Computed values

When a neutral Be atom on Ga's site in unpassivated clean GaN(11-20) surface (1.14 nm² surface cell) is calculated with r2SCAN+rVV10, the avg. Be-host bond length (top atomic layer) is 1.66 angstrom, the avg. Be-host bond length (Be in atomic layer 2) is 1.79 angstrom, the bond length averaged over all bonds from a third-atomic-layer Be atom to the host lattice is 1.83 angstrom, the ⟨d(Be–host)⟩, layer 4 is 1.82 angstrom and the mean Be-host bond length, fifth atomic layer is 1.83 angstrom.